DFT results

formula, symmetry, method, DOS within ~0.4 eV of E_F [states/eV per atom]
IrRh3Pt12, Imm2, SCAN+rVV10, 1.479